Calculated properties

| Crystal | Space group | System | Functional | Remark | Binding energy of interstitial P to the vacancy (positive if they attract, without zero-point energy) [eV] | Binding energy of interstitial P to the vacancy (positive if they attract, with zero-point energy from r2SCAN) [eV] |
|---|---|---|---|---|---|---|
| AlIr | Pm-3m | V_Ir–P complex, phosphorus with 8 Al and 6 Ir in its coordination shell | RPBE on rescaled r²SCAN geometries | not checked against measurements; the real crystal is probably full of vacancies, unlike this ideal one; the small cell strains the interstitial, raising its energy | 3.48 | 3.52 |